First-principles data

Within r²SCAN, Ca<sub>3</sub>Ag<sub>2</sub> [Immm] is found to have a formation energy per atom of -0.22 eV atom⁻¹.

Within HSE, Na<sub>2</sub>CaSbH [P4/mmm] is found to have a computed E<sub>g</sub>^dir of 2.13 eV, a computed E<sub>g</sub>^SOC of 0.98 eV and a computed spin-orbit-corrected direct band-gap energy of 1.93 eV.

HfCuSn [P63mc] was studied in r²SCAN, where its ρλ product along the least favorable axis equals 42.6 ×10⁻¹⁶ Ω m².

Within r²SCAN, La<sub>12</sub>AlGe<sub>5</sub> [Immm] is found to have a total magnetic moment per atom of 0.04 μB per atom.

Within r²SCAN, Li<sub>2</sub>CePuSe<sub>4</sub> [P2/m] is found to have a total magnetic moment per atom of 0.00 μB per atom.

Within r²SCAN, BaPdZnSi<sub>2</sub> [I-4m2] is found to have a real permittivity ε′ at 633 nm of 3.5 and an imaginary part of the dielectric function at 633 nm of 14.

MnF<sub>3</sub>·3H<sub>2</sub>O [P2<sub>1</sub>/c] was studied in r²SCAN+U+rVV10, where its energy separation between the spin-up and spin-down valence band maxima equals 1.71 eV and its CBM offset between the two spin channels equals 1.90 eV.

Within r²SCAN, Cu<sub>2</sub>AsO<sub>4</sub> [P-1] is found to have a total magnetic moment per atom of 0.00 μB per atom.

Within HSE, SrBi<sub>2</sub>FeO<sub>6</sub> [R3] is found to have a magnitude of the largest Fe magnetic moment within atomic spheres of 4.01 Bohr magnetons and a magnitude of the largest Bi magnetic moment within atomic spheres of 0.11 Bohr magnetons.

Within r²SCAN, YCoNi<sub>2</sub>Ga<sub>4</sub> [R-3m] is found to have an yttrium electric field gradient (V<sub>zz</sub>) of 2.37 ×10²¹ V/m², an EFG asymmetry (Y) of 0.02, a cobalt electric field gradient (V<sub>zz</sub>) of 0.40 ×10²¹ V/m², an EFG asymmetry (Co) of 0.89, an absolute value of eQV_zz/h at the cobalt nucleus of 4.10 MHz and a frequency of the uppermost Co NQR line of 0.804 MHz.

BaRuInP [P4/nmm] was studied in r²SCAN+rVV10, where its V/N equals 25.3 Å³/atom.

KNa3Cu2As2 [Pm] was studied in HSE, where its computed band gap E<sub>g</sub> equals 1.21 eV.